Crystal	System	Theory	Remark	Result
clean TiN(100)	tris(methylcyclopentadienyl)yttrium adsorbed on a full inhibitor layer of butanethiol (bound by BuSH → C4H9S* + ½ H2; 5.6 per nm²), less one molecule per cell,, 1.78 nm² cell, gas at 10 Pa	transition-state theory on rev-vdW-DF2//r2SCAN+rVV10	not checked against measurements; its electronic state is in doubt; the reference layer relaxed to a lower form; with estimated vibrations	log10 of the equilibrium fractional coverage of the molecular (non-dissociated) precursor state at 250 °C, ignoring its reactions -9.7
wurtzite CoO(0001) with 5.7 bridging OH per nm² (a model of cobalt's native oxide)	tetrakis(dimethylamido)hafnium adsorbed on a full inhibitor layer of bis(dimethylamino)dimethylsilane (bound by SiMe2(NMe2)2 + H* → SiC4H12N* + C2H7N; 2.8 per nm²), 1.40 nm² cell, gas at 10 Pa	transition-state theory on HSE06-D3(BJ)//r2SCAN+rVV10	not checked against measurements; with estimated vibrations	log10 of the equilibrium fractional coverage of the molecular (non-dissociated) precursor state at 250 °C, ignoring its reactions -9.7
pristine W(110)	H2 adsorbed on a full inhibitor layer of HCOOH (bound by HCOOH → CHO2* + ½ H2; 7.4 per nm²), 1.48 nm² cell, gas at 10 Pa	transition-state theory on optB88-vdW//r2SCAN+rVV10	r2SCAN+rVV10 missed its lab check on layers' densities and losses	log10 of the equilibrium fractional coverage of the molecular (non-dissociated) precursor state at 250 °C, ignoring its reactions -7.8
methylated amorphous SiO2 (a model of SiOCH), with 2.8 Si-CH3 and 1.4 OH per nm², carrying the product of O-H* + Mo(NMe2)4 → O-Mo(NMe2)3* + HNMe2	reaction Mo(NMe2)3* + H2 → MoH(NMe2)2* + HNMe2, 1.45 nm² cell, gas at 10 Pa	transition-state theory on HSE06-D3(BJ)//r2SCAN+rVV10	not checked against measurements; one patch of a glass that a learned potential made; the reference surface isn't in its lowest form; the reference surface relaxed to a lower form; the slab may have a lower form	log10 of the reactive sticking coefficient at 250 °C -13.5